Task: estimate the LAK result for cubic intermetallic SnPb in Fm-3m.
Answer: bulk elastic modulus 32 GPa

Task: estimate the rigid-ion Morse (force field) result for SnSi3O8 in C2.
Answer: bulk elastic modulus 10 GPa

Task: estimate the PET-OMAD-S (machine-learned potential) result for Nb6As5P in C2.
Answer: bulk elastic modulus 160 GPa

Q: What does MACE-MPA-0 (machine-learned potential) give for hexagonal Ti₃Co₃Ge₂Si in P-6?
A: The bulk elastic modulus is 181 GPa.

Q: What does DFT (PBEsol) give for rhombohedral KYS₂ (potassium yttrium sulfide) in R-3m?
A: The bulk elastic modulus is 47 GPa.

Q: What does DFT (r2SCAN) give for cubic BaTaO₃ (barium tantalum oxide) in Pm-3m?
A: The bulk elastic modulus is 196 GPa.

Task: estimate the GFN1-xTB (tight binding) result for hexagonal boron phosphide in P-6m2.
Answer: bulk elastic modulus 76 GPa
As measured, BP (zincblende, F-43m) has a bulk modulus of 170 GPa.

Task: estimate the rVV10 result for trigonal InSc₅N₅Sb in P3m1.
Answer: bulk elastic modulus 108 GPa

Q: What does EAM (force field) give for tetragonal intermetallic PtNi₆Al in P4/mmm?
A: The bulk elastic modulus is 160 GPa.

Q: What does DFT (PBE) give for monoclinic In₂GaAs₃ (indium gallium arsenide) in Cm?
A: The bulk elastic modulus is 51 GPa.

Q: What does DFT (PBE) give for CsPbClI2 in Pmmm?
A: The bulk elastic modulus is 15 GPa.

Task: estimate the PET-OMat-S (machine-learned potential) result for trigonal In₃Al₃PAs₅ in P3m1.
Answer: bulk elastic modulus 58 GPa